Computed values

In the lab, SrO (Fm-3m) shows a bulk modulus of 91.2 GPa (adiabatic). rigid-ion Morse (force field) predicts that zincblende strontium monoxide has a bulk modulus B0 of 48 GPa.
PBEsol predicts that tetragonal Li2TlCsBr4 (I-42m) has a bulk modulus B0 of 15 GPa.